Simulation summary

Calculations on Si on Sn's site in Zn2SnO4 (space group P4122) with r2SCAN (remark: this charge state isn't settled) yield a distance from the Si atom to its nearest neighbour, O (charge +2) of 1.74 Å, a displacement of the Si atom from the lattice site (charge +2) of 0.30 Å, a distance from the Si atom to its nearest neighbour, O (charge +1) of 1.80 Å and a displacement of the Si atom from the lattice site (charge +1) of 0.12 Å.